Simulation summary

compound  space group  case  theory  remark  result
Cd4BeTe5  I-4  -  DD-r2SCANH with spin-orbit coupling  -  theoretical band-gap energy 2.01 eV
copper iron selenide (Cu4FeSe4)  I-42m  (105)-oriented surface  DFT-r2SCAN  -  E_vac − EF 5.50 eV
La3CuSn2  Pnma  (101) surface  r2SCAN+rVV10  -  specific surface energy 0.92 J/m²
Sc4NiRh3  P4/mmm  -  DFT-r2SCAN  -  formation energy from the elements -0.92 eV per atom
Cu3SiO4  Cccm  (102)-oriented surface  r2SCAN+U+rVV10  -  E_vac − EF 6.09 eV
Cr3Si-type PtNb3  -  -  DFT-r2SCAN  -  formation energy from the elements -0.46 eV per atom
PtSbTe  P213  neutral Sb vacancy, Sb-rich  DFT-r2SCAN  -  energy of formation 1.28 eV
Dy2Ni3Si5  Ibam  neutral Ni vacancy  DFT-r2SCAN  4f moments left out  net moment change per monovacancy (ΔM_vac) 0.00 Bohr magnetons
magnesium cadmium selenide (MgCd2Se3)  Cmc21  -  DD-r2SCANH with spin-orbit coupling  -  Eg^dir − Eg (DD-r2SCANH) 0.00 eV
post-perovskite IrNaO3  -  -  DFT-r2SCAN  -  formation energy from the elements -1.19 eV per atom
Ti2ZnN  P63/mmc  -  r2SCAN, harmonic  -  lowest zone-centre optical mode frequency calculated with r2SCAN (negative if imaginary) 85 cm^-1; r2SCAN maximum zone-center phonon frequency without the nonanalytic correction 612 cm^-1; min. cell-doubling phonon freq. (r2SCAN, imaginary as negative) 49 cm^-1; largest imaginary phonon frequency (r2SCAN, given as negative, 0 if none) 0 cm^-1; r²SCAN maximum phonon frequency ω_max 624 cm^-1; r²SCAN mean phonon frequency 306 cm^-1
cesium erbium cadmium telluride (CsErCdTe3)  Cmcm  -  r2SCAN+rVV10  -  rigidity modulus 15 GPa; E 37 GPa
Sc4SiTe3  P63/mmc  -  DFT-r2SCAN  -  bulk modulus B0 70 GPa
zinc beryllium telluride (ZnBe3Te4)  R3m  neutral Te vacancy defect  r2SCAN+rVV10  -  net moment change per monovacancy (ΔM_vac) 0.00 Bohr magnetons
TlAgS  Pnma  -  DFT-HSE06  -  valence-band Nv*K* at the HSE06 level 1.6; minimum effective mass of holes over all directions at the HSE06 level 0.52 m0; largest principal hole effective mass (HSE06) 2.01 m0; minimum vertical separation between the two highest valence bands near the VBM (HSE06) 0.15 eV; assured HSE06 complexity factor for holes 1.6; assured DOS mass md* for holes from HSE06 1.02 m0
YSGG  Ia-3d  -  r2SCAN+U ΔSCF, scaled to measurement  -  estimated lowest 4f→5d absorption energy of Ce³⁺ 2.99 eV